Simulation summary

We ran r2SCAN+rVV10//rev-vdW-DF2 on NH₃ adsorbed on the Ir (211) facet (remark: the same calculation in rev-vdW-DF2 missed its lab check) and found that its adsorption energy (negative if bound) is -1.63 eV.